First-principles data

DFT-r2SCAN run on Pt2Ni3 (I4/mmm), (110) surface, 3.8 Å film finished: calculated band gap = 0.00 eV
DFT-HSE06 run on trigonal cobalt(II) fluorosulfate (P-3), atomically thin sheet, thickness 1 layer finished: calculated band gap = 4.93 eV
DFT (LDA) run on SnO2 (P63/mmc) finished: calculated band gap = 1.65 eV [expt.: SnO2 (rutile, P42/mnm): band gap 3.5 eV]
vdW-DF-cx run on MgZnSe2 (Pmn21), (100) surface, 8.2 Å film finished: calculated band gap = 2.49 eV
HISS run on tetragonal ZnAg4Sc5(110) (P4/mmm), 7.2 Å thick layer finished: calculated band gap = 0.00 eV
DFT-PBEsol run on cubic ReTl2Cl6 (Fm-3m) (remark: not the ground state) finished: calculated band gap = 0.58 eV
HISS run on monoclinic ZnMg2N2(100) (C2/m), 18.5 Å thick layer finished: calculated band gap = 2.23 eV
DFT-HSE06 run on monoclinic ordered In0.2Al0.8As0.8Sb0.2 (Cm) finished: calculated band gap = 1.30 eV